Computed values

* PdHf2Te6 (#148): BEEF-vdW (remark: doubtful: the cell and its end members may not have kept one structure) energy relative to the composition-weighted average of PdTe2 and HfTe2 in their P-3m1 forms 63.78 meV per atom